Calculated properties

* amorphous InGaZnO4 of low density (5.24 g/cm³), Ga atom (neighbours O at 1.84, 1.84 and 1.84 Å; H at 1.65 Å; nearest metal Zn at 2.87 Å; 1.65 Å from the defect) at an O vacancy holding one H (charge -1; as H on metal; the missing O was bonded to 1 In, 1 Ga and 1 Zn; nearest metals Ga at 1.8 Å, Zn at 2.1 Å, In at 2.3 Å, Zn at 2.9 Å and Zn at 3.2 Å): DFT-r2SCAN (remark: not checked against measurements; a learned potential made the glass; it may ionize in a larger cell; metals trap two of the electrons, and in HSE06 such forms are almost never as stable as charge +1; without the cell's charged background, about 0.2 eV higher per unit of positive charge; with the core hole its sign may differ) initial-state contribution to the Ga 1s binding energy shift from the average over Ga atoms in the defect-free film 0.41 eV, ΔE_B(Ga 1s, initial state) with respect to the same site in the defect-free cell 0.31 eV
* amorphous Ga2O3, Ga atom (bonded to 5 O; to 4 O without the defect; 3.95 Å from the defect) at an O vacancy (charge 0; the missing O was bonded to 3 Ga; nearest metals Ga at 1.5 Å, Ga at 1.7 Å, Ga at 2.2 Å, Ga at 3.3 Å and Ga at 3.5 Å): DFT-r2SCAN (remark: not checked against measurements; a learned potential made the glass; with the core hole its sign may differ) initial-state contribution to the Ga 1s binding energy shift from the average over Ga atoms in the defect-free film 0.34 eV, ΔE_B(Ga 1s, initial state) with respect to the same site in the defect-free cell 0.10 eV
* amorphous gallium-zinc oxide (1:1 Ga:Zn), Ga atom (bonded to 4 O; 2.52 Å from the defect) at interstitial H (charge -1; as a hydroxyl; nearest metals Ga at 2.4 Å, Ga at 2.5 Å, Zn at 2.5 Å, Ga at 2.7 Å and Ga at 2.9 Å): DFT-r2SCAN (remark: not checked against measurements; a learned potential made the glass; metals trap two of the electrons, and in HSE06 such forms are almost never as stable as charge +1; includes a lasting rearrangement of the glass; without the cell's charged background, about 0.2 eV higher per unit of positive charge; with the core hole its sign may differ) initial-state contribution to the Ga 1s binding energy shift from the average over Ga atoms in the defect-free film -0.08 eV, ΔE_B(Ga 1s, initial state) with respect to the same site in the defect-free cell 0.02 eV
* amorphous In-Ga-Zn oxide (In:Ga:Zn = 1:2:1), Ga atom (bonded to 5 O; 4.00 Å from the defect) at interstitial H (charge +1; as a hydroxyl; nearest metals Ga at 2.3 Å, Zn at 2.4 Å, Ga at 2.5 Å, Zn at 2.7 Å and Ga at 2.9 Å): DFT-r2SCAN (remark: not checked against measurements; a learned potential made the glass; without the cell's charged background, about 0.2 eV higher per unit of positive charge; with the core hole its sign may differ) initial-state contribution to the Ga 1s binding energy shift from the average over Ga atoms in the defect-free film -0.34 eV, ΔE_B(Ga 1s, initial state) with respect to the same site in the defect-free cell 0.05 eV
* amorphous indium-gallium oxide (1:1 In:Ga), Ga atom (bonded to 5 O; 2.49 Å from the defect) at interstitial H (charge +1; as a hydroxyl; nearest metals Ga at 2.3 Å, Ga at 2.3 Å, Ga at 2.5 Å, Ga at 2.9 Å and In at 3.2 Å): DFT-r2SCAN (remark: not checked against measurements; a learned potential made the glass; without the cell's charged background, about 0.2 eV higher per unit of positive charge; with the core hole its sign may differ) initial-state contribution to the Ga 1s binding energy shift from the average over Ga atoms in the defect-free film -0.20 eV, ΔE_B(Ga 1s, initial state) with respect to the same site in the defect-free cell 0.12 eV
* amorphous In-Ga-Zn oxide (In:Ga:Zn = 1:3:2), Ga atom (bonded to 4 O; 3.87 Å from the defect) at an O vacancy holding two H (charge 0; as two H on metals; the missing O was bonded to 2 In and 1 Ga; nearest metals In at 1.8 Å, Ga at 1.8 Å, In at 2.3 Å, Ga at 3.1 Å and Ga at 3.2 Å): DFT-r2SCAN (remark: not checked against measurements; a learned potential made the glass; with the core hole its sign may differ) initial-state contribution to the Ga 1s binding energy shift from the average over Ga atoms in the defect-free film 0.09 eV, ΔE_B(Ga 1s, initial state) with respect to the same site in the defect-free cell 0.18 eV
* amorphous multicomponent oxide with In, Ga and Zn cations in a mole ratio of 1:3:6, Ga atom (bonded to 4 O; 3.37 Å from the defect) at interstitial H (charge -1; as a hydroxyl; nearest metals Ga at 2.3 Å, Zn at 2.4 Å, Zn at 2.5 Å, Zn at 2.6 Å and Zn at 2.6 Å): DFT-r2SCAN (remark: not checked against measurements; a learned potential made the glass; metals trap two of the electrons, and in HSE06 such forms are almost never as stable as charge +1; includes a lasting rearrangement of the glass; without the cell's charged background, about 0.2 eV higher per unit of positive charge; with the core hole its sign may differ) initial-state contribution to the Ga 1s binding energy shift from the average over Ga atoms in the defect-free film -0.02 eV, ΔE_B(Ga 1s, initial state) with respect to the same site in the defect-free cell -0.34 eV
* amorphous In-Ga-Zn oxide (In:Ga:Zn = 1:4:1), Ga atom (bonded to 4 O; 3.90 Å from the defect) (the higher in shift of 2 such) at an O vacancy holding one H (charge -1; as H on metal; the missing O was bonded to 3 Ga; nearest metals Ga at 1.5 Å, Ga at 1.6 Å, Ga at 2.1 Å, Ga at 2.7 Å and Ga at 3.4 Å): DFT-r2SCAN (remark: not checked against measurements; a learned potential made the glass; metals trap two of the electrons, and in HSE06 such forms are almost never as stable as charge +1; without the cell's charged background, about 0.2 eV higher per unit of positive charge; with the core hole its sign may differ) initial-state contribution to the Ga 1s binding energy shift from the average over Ga atoms in the defect-free film 0.09 eV, ΔE_B(Ga 1s, initial state) with respect to the same site in the defect-free cell 0.08 eV
* amorphous indium-gallium oxide (1:5 In:Ga), Ga atom (bonded to 5 O; 3.74 Å from the defect) at interstitial H (charge -1; as a hydroxyl; nearest metals Ga at 2.6 Å, Ga at 2.6 Å, Ga at 2.7 Å, Ga at 2.8 Å and Ga at 2.8 Å): DFT-r2SCAN (remark: not checked against measurements; a learned potential made the glass; metals trap two of the electrons, and in HSE06 such forms are almost never as stable as charge +1; includes a lasting rearrangement of the glass; without the cell's charged background, about 0.2 eV higher per unit of positive charge; with the core hole its sign may differ) initial-state contribution to the Ga 1s binding energy shift from the average over Ga atoms in the defect-free film 0.22 eV, ΔE_B(Ga 1s, initial state) with respect to the same site in the defect-free cell 0.13 eV
* amorphous multicomponent oxide with In, Ga and Zn cations in a mole ratio of 1:1:2, Ga atom (bonded to 4 O; 3.60 Å from the defect) at interstitial H (charge +1; as a hydroxyl; nearest metals Ga at 2.3 Å, Zn at 2.4 Å, Ga at 2.7 Å, Zn at 2.9 Å and Ga at 3.6 Å): DFT-r2SCAN (remark: not checked against measurements; a learned potential made the glass; without the cell's charged background, about 0.2 eV higher per unit of positive charge; with the core hole its sign may differ) initial-state contribution to the Ga 1s binding energy shift from the average over Ga atoms in the defect-free film 0.34 eV, ΔE_B(Ga 1s, initial state) with respect to the same site in the defect-free cell 0.28 eV
* amorphous gallium-zinc oxide (2:1 Ga:Zn), Ga atom (bonded to 4 O; 3.78 Å from the defect) (the lower in shift of 2 such) at an O vacancy (charge 0; the missing O was bonded to 3 Ga; nearest metals Ga at 1.4 Å, Ga at 1.6 Å, Ga at 2.3 Å, Zn at 3.2 Å and Ga at 3.3 Å): DFT-r2SCAN (remark: not checked against measurements; a learned potential made the glass; with the core hole its sign may differ) initial-state contribution to the Ga 1s binding energy shift from the average over Ga atoms in the defect-free film 0.08 eV, ΔE_B(Ga 1s, initial state) with respect to the same site in the defect-free cell 0.06 eV
* amorphous multicomponent oxide with In, Ga and Zn cations in a mole ratio of 2:1:2, Ga atom (bonded to 5 O; 3.86 Å from the defect) at an O vacancy holding one H (charge +1; as H on metal; the missing O was bonded to 2 In and 2 Zn; nearest metals Zn at 1.8 Å, Zn at 1.9 Å, In at 2.2 Å, In at 2.6 Å and Ga at 3.4 Å): DFT-r2SCAN (remark: not checked against measurements; a learned potential made the glass; without the cell's charged background, about 0.2 eV higher per unit of positive charge; with the core hole its sign may differ) initial-state contribution to the Ga 1s binding energy shift from the average over Ga atoms in the defect-free film 0.05 eV, ΔE_B(Ga 1s, initial state) with respect to the same site in the defect-free cell 0.07 eV
* amorphous multicomponent oxide with In, Ga and Zn cations in a mole ratio of 4:2:3, Ga atom (bonded to 4 O; 3.07 Å from the defect) at interstitial H (charge -1; as a hydroxyl; nearest metals Zn at 2.5 Å, Zn at 2.5 Å, In at 2.6 Å, In at 2.9 Å and In at 3.0 Å): DFT-r2SCAN (remark: not checked against measurements; a learned potential made the glass; it may ionize in a larger cell; metals trap two of the electrons, and in HSE06 such forms are almost never as stable as charge +1; without the cell's charged background, about 0.2 eV higher per unit of positive charge; with the core hole its sign may differ) initial-state contribution to the Ga 1s binding energy shift from the average over Ga atoms in the defect-free film 0.05 eV, ΔE_B(Ga 1s, initial state) with respect to the same site in the defect-free cell 0.11 eV
* amorphous multicomponent oxide with In, Ga and Zn cations in a mole ratio of 3:1:1, Ga atom (bonded to 4 O; 3.76 Å from the defect) at an O vacancy (charge +2; the missing O was bonded to 2 In and 2 Zn; nearest metals Zn at 2.2 Å, Zn at 2.7 Å, In at 2.9 Å, Ga at 3.1 Å and Ga at 3.1 Å): DFT-r2SCAN (remark: not checked against measurements; a learned potential made the glass; without the cell's charged background, about 0.2 eV higher per unit of positive charge; with the core hole its sign may differ) initial-state contribution to the Ga 1s binding energy shift from the average over Ga atoms in the defect-free film 0.24 eV, ΔE_B(Ga 1s, initial state) with respect to the same site in the defect-free cell 0.15 eV
* amorphous multicomponent oxide with In, Ga and Zn cations in a mole ratio of 2:1:1, Ga atom (bonded to 4 O; 3.95 Å from the defect) at an O vacancy (charge 0; the missing O was bonded to 2 In and 2 Zn; nearest metals Zn at 1.6 Å, In at 1.9 Å, In at 2.2 Å, Zn at 2.4 Å and In at 3.5 Å): DFT-r2SCAN (remark: not checked against measurements; a learned potential made the glass; with the core hole its sign may differ) initial-state contribution to the Ga 1s binding energy shift from the average over Ga atoms in the defect-free film 0.09 eV, ΔE_B(Ga 1s, initial state) with respect to the same site in the defect-free cell 0.15 eV
* amorphous gallium-zinc oxide (1:2 Ga:Zn), Ga atom (bonded to 4 O; to 5 O without the defect; 2.75 Å from the defect) at interstitial H (charge -1; as a hydroxyl; nearest metals Ga at 2.3 Å, Zn at 2.4 Å, Ga at 2.7 Å, Ga at 2.8 Å and Zn at 2.9 Å): DFT-r2SCAN (remark: not checked against measurements; a learned potential made the glass; metals trap two of the electrons, and in HSE06 such forms are almost never as stable as charge +1; without the cell's charged background, about 0.2 eV higher per unit of positive charge; with the core hole its sign may differ) initial-state contribution to the Ga 1s binding energy shift from the average over Ga atoms in the defect-free film 0.25 eV, ΔE_B(Ga 1s, initial state) with respect to the same site in the defect-free cell 0.10 eV
* amorphous indium-gallium oxide (1:2 In:Ga), Ga atom (bonded to 4 O; 3.59 Å from the defect) at an O vacancy holding two H (charge +2; as one H on metal and a hydroxyl; the missing O was bonded to 4 Ga; nearest metals Ga at 1.8 Å, Ga at 2.0 Å, Ga at 2.2 Å, Ga at 2.2 Å and Ga at 3.3 Å): DFT-r2SCAN (remark: not checked against measurements; a learned potential made the glass; without the cell's charged background, about 0.2 eV higher per unit of positive charge; with the core hole its sign may differ) initial-state contribution to the Ga 1s binding energy shift from the average over Ga atoms in the defect-free film -0.14 eV, ΔE_B(Ga 1s, initial state) with respect to the same site in the defect-free cell 0.29 eV
* amorphous multicomponent oxide with In, Ga and Zn cations in a mole ratio of 2:1:3, Ga atom (bonded to 4 O; 2.38 Å from the defect) at interstitial H (charge +1; as a hydroxyl; nearest metals Ga at 2.4 Å, In at 2.6 Å, In at 2.7 Å, In at 2.8 Å and In at 3.1 Å): DFT-r2SCAN (remark: not checked against measurements; a learned potential made the glass; without the cell's charged background, about 0.2 eV higher per unit of positive charge; with the core hole its sign may differ) initial-state contribution to the Ga 1s binding energy shift from the average over Ga atoms in the defect-free film 0.09 eV, ΔE_B(Ga 1s, initial state) with respect to the same site in the defect-free cell 0.22 eV
* amorphous gallium-zinc oxide (5:1 Ga:Zn), Ga atom (bonded to 4 O; to 5 O without the defect; 2.86 Å from the defect) at an O vacancy holding one H (charge -1; as H on metal; the missing O was bonded to 2 Ga and 2 Zn; nearest metals Ga at 1.4 Å, Ga at 1.7 Å, Ga at 2.1 Å, Ga at 3.0 Å and Ga at 3.6 Å): DFT-r2SCAN (remark: not checked against measurements; a learned potential made the glass; metals trap two of the electrons, and in HSE06 such forms are almost never as stable as charge +1; without the cell's charged background, about 0.2 eV higher per unit of positive charge; with the core hole its sign may differ) initial-state contribution to the Ga 1s binding energy shift from the average over Ga atoms in the defect-free film -0.43 eV, ΔE_B(Ga 1s, initial state) with respect to the same site in the defect-free cell -0.04 eV
* amorphous multicomponent oxide with In, Ga and Zn cations in a mole ratio of 10:1:1, Ga atom (bonded to 4 O; 2.90 Å from the defect) at interstitial H (charge +1; as a hydroxyl; nearest metals In at 2.6 Å, In at 2.7 Å, In at 2.7 Å, Ga at 2.9 Å and In at 3.0 Å): DFT-r2SCAN (remark: not checked against measurements; a learned potential made the glass; without the cell's charged background, about 0.2 eV higher per unit of positive charge; with the core hole its sign may differ) initial-state contribution to the Ga 1s binding energy shift from the average over Ga atoms in the defect-free film 0.00 eV, ΔE_B(Ga 1s, initial state) with respect to the same site in the defect-free cell 0.08 eV
* amorphous indium-gallium oxide (3:1 In:Ga), Ga atom (bonded to 4 O; 2.76 Å from the defect) at interstitial H (charge -1; as a hydroxyl; nearest metals In at 2.6 Å, Ga at 2.8 Å, Ga at 2.8 Å, In at 2.9 Å and Ga at 3.0 Å): DFT-r2SCAN (remark: not checked against measurements; a learned potential made the glass; it may ionize in a larger cell; metals trap two of the electrons, and in HSE06 such forms are almost never as stable as charge +1; without the cell's charged background, about 0.2 eV higher per unit of positive charge; with the core hole its sign may differ) initial-state contribution to the Ga 1s binding energy shift from the average over Ga atoms in the defect-free film 0.07 eV, ΔE_B(Ga 1s, initial state) with respect to the same site in the defect-free cell 0.06 eV
* amorphous multicomponent oxide with In, Ga and Zn cations in a mole ratio of 1:1:4, Ga atom (bonded to 4 O; 2.97 Å from the defect) at an O vacancy (charge +2; the missing O was bonded to 1 In and 3 Zn; nearest metals In at 1.6 Å, Zn at 2.5 Å, Zn at 2.5 Å, Zn at 2.7 Å and Ga at 3.0 Å): DFT-r2SCAN (remark: not checked against measurements; a learned potential made the glass; without the cell's charged background, about 0.2 eV higher per unit of positive charge; with the core hole its sign may differ) initial-state contribution to the Ga 1s binding energy shift from the average over Ga atoms in the defect-free film 0.09 eV, ΔE_B(Ga 1s, initial state) with respect to the same site in the defect-free cell 0.06 eV